First-principles data

With PBEsol, we obtain for the (100) surface of Pt5Zn2Al (Pbam) (10.8 Å film) a work function of 4.99 eV.